When AgSbSe2 (P4/mmm) (+1.5% uniaxial strain along [110]) is calculated with LDA, the near-Fermi-level density of states (DOS, window half-width ≈ 0.2 eV) is 0.276 states/eV per atom, the average Fermi velocity is 4.363 10⁵ m/s, the total energy per atom referenced to zero strain is 1.989 meV/atom and the uniaxial stress (+ tensile, − compressive) is 1.796 GPa. When Pb2SeCTe5 (No. 156) is calculated with rev-vdW-DF2, the atomic volume is 29 Å3/atom. When MgZn2SeTe2 (No. 8) is calculated with MACE-MPA-0 (machine-learned potential), the compression modulus is 43 GPa. When Sc2Ni2SnSe (No. 160) is calculated with PET-OMat-S (machine-learned potential), the atomic volume is 18 Å3/atom.